GGA-PBEsol predicts that Ca$_{2}$H$_{8}$PdPt (space group #12) has a ΔE$_{f}$ of -0.46 eV atom⁻¹.
MS2 gives alpha-Al$_{4}$C$_{4}$Si (uniaxially strained by +3% along [1$\bar{1}$00], zero transverse strain) a strain energy of 11.00 meV/atom and a stress along the uniaxial loading direction (positive for tension) of 10.36 GPa.
PET-OMAD-S (machine-learned potential) predicts that Al$_{2}$As$_{2}$GaN (space group #44) has an average volume per atom of 18.1 Å^3/atom.
DFT-LDA gives ordered Sn$_{0.5}$Si$_{0.25}$Ge$_{0.25}$O$_{2}$ (space group #119) an average volume per atom of 11.0 Å^3/atom.